* (0001)-oriented Ta5Mo10ZnGe5C12 surface in #157, slab: large: r²SCAN r2SCAN-calculated fluorine adsorption energy ΔE_F -0.74 eV
* (100)-oriented Cu3O4 surface in #12, slab: large: r²SCAN r2SCAN-calculated fluorine adsorption energy ΔE_F 2.22 eV
* (001)-oriented Cu2SbTe2 surface in #62, slab: large: r²SCAN r2SCAN-calculated fluorine adsorption energy ΔE_F 0.29 eV
* (110)-oriented B2 RuAl surface in #221, slab: large: r²SCAN r2SCAN-calculated fluorine adsorption energy ΔE_F -0.84 eV